Calculated properties

crystal & symmetry & system & theory & remark & result \\
\hline
o-HfO$_2$ & Pca2$_1$, orthorhombic & (Zr$_{Hf}$–O$_{i}$) defect complex, q = -1, S = 1/2, approximately C1 symmetry & DD-PBE0 on HSE06 geometries & this charge is never the stable one; the electron may be partly the host's own & sum of Hf atomic spin populations -0.03 electrons; sum of O atomic spin populations 1.00 electrons; sum of Zr atomic spin populations 0.02 electrons \\
extra Ge atom in porous organosilicate dielectric (SiCOH) with 2 CH3 : 3 Si & - & charge: 0, configurational average over supercells & PBEsol on r²SCAN geometries & not checked against measurements; the glass is a bond-switching model & energy barrier to migrate 10 Å from the most stable site 2.61 eV \\